Simulation summary

## tetragonal CsBr4Cl (I4_1/amd)
r²SCAN+rVV10 results
n-type DOS effective mass: 6.3 mₑ
effective density of states for electrons at T = 300 K: 4e+20 cm⁻³
energy separation between the two lowest conduction bands: 0.00 eV
effective mass of a hole (m*h): 0.38 mₑ
hole DOS mass mdh: 5.1 mₑ
valence band effective density of states Nv at 300 K: 2.9e+20 cm⁻³